DFT results

According to optB88-vdW, AsSnTe3 (P21/m) has a DOS near E_F (about ±0.2 eV) of 0.510 states/eV per atom. According to HSE, NbO6Pb2Ta (P4/mmm) has a DOS near E_F (about ±0.2 eV) of 0.278 states/eV per atom.